First-principles data

At the r²SCAN level, oxygen vacancy near the a-SiO2/a-InGaZnO4 interface (model 2) (d_int = 1.3 Å (in a-InGaZnO4, from interface #2)) (remark: one site in one model; one charge is only metastable; the glass itself may hold the carrier; a lower structure may be missing; the same calculation in HSE06 missed its lab check) shows a transition level above valence band of amorphous InGaZnO4 (+2/0) of 1.82 eV.